Simulation summary

r2SCAN run on post-perovskite MgGeO3 [Cmcm], Cu substituting for Ge, 1 in 6 finished: net spin magnetic moment per cell = 1 Bohr magnetons, largest local magnetic moment (spin contribution) = 0.541 Bohr magnetons
mBEEF run on chalcopyrite magnesium germanium phosphide, bismuth on the magnesium site, 1 out of 10 finished: net spin magnetic moment per cell = 1 Bohr magnetons, largest local magnetic moment (spin contribution) = 0.193 Bohr magnetons
r²SCAN+D3(BJ) run on Ga8Te4Se3S [P1], Cd substituting for Ga (site 3 of 8), 1 in 16 (remark: doubtful: the moment doesn't fit the electron count, so bands are partly filled on this k-mesh) finished: net spin magnetic moment per cell = 0.557 Bohr magnetons, largest local magnetic moment (spin contribution) = 0.040 Bohr magnetons
TASK run on orthorhombic B3N2P [C222, orthorhombic], neutral phosphorus vacancy defect, 72 atoms per supercell finished: net spin magnetic moment per cell = 0.991 Bohr magnetons, largest local magnetic moment (spin contribution) = 0.185 Bohr magnetons
PBEsol+SOC run on monoclinic HfGe3Si2N8 [C2/m, monoclinic], carbon on the nitrogen site (next to 1 Ge, 1 Hf and 2 Si), 1 out of 16 finished: net spin magnetic moment per cell = 0.933 Bohr magnetons, largest local magnetic moment (spin contribution) = 0.304 Bohr magnetons, maximum absolute m_orb over all atomic sites = 0.003 Bohr magnetons
r2SCAN run on monoclinic Ca2YAgSe4 [P2/m, monoclinic], phosphorus on the selenium site (next to 2 Ag, 3 Ca and 1 Y), 1 out of 16 finished: net spin magnetic moment per cell = 1 Bohr magnetons, largest local magnetic moment (spin contribution) = 0.267 Bohr magnetons
MGGAC run on LiNbO3-type magnesium titanate, chromium on the titanium site, 1 out of 8 finished: net spin magnetic moment per cell = 2.003 Bohr magnetons
r²SCAN+D3(BJ) run on trigonal YInSe3 [P3m1, trigonal], antimony on the selenium site (next to 1 In), 1 out of 27 finished: net spin magnetic moment per cell = 1 Bohr magnetons, largest local magnetic moment (spin contribution) = 0.314 Bohr magnetons
revTPSS run on tetragonal RbLi2F3 [I4/mmm, tetragonal], neutral fluorine vacancy defect (4-fold site), 30 atoms per supercell finished: net spin magnetic moment per cell = 1 Bohr magnetons, largest local magnetic moment (spin contribution) = 0.029 Bohr magnetons
r2SCAN run on triclinic InAl5As6 [P1, triclinic], neutral aluminum antisite on the arsenic site (site 3 of 3), 36 atoms per supercell finished: net spin magnetic moment per cell = 2 Bohr magnetons, largest local magnetic moment (spin contribution) = 0.336 Bohr magnetons
r2SCAN run on tetragonal Cu2ZnGeTe4 [I-42m, tetragonal], cobalt on the germanium site, 1 out of 4 (remark: doubtful: the moment doesn't fit the electron count, so bands are partly filled on this k-mesh) finished: net spin magnetic moment per cell = 2.244 Bohr magnetons, largest local magnetic moment (spin contribution) = 2.114 Bohr magnetons
r²SCAN+D3(BJ)-ATM run on wurtzite zinc selenide [P63mc, hexagonal], germanium on the selenium site, 1 out of 18 finished: net spin magnetic moment per cell = 2 Bohr magnetons, largest local magnetic moment (spin contribution) = 0.445 Bohr magnetons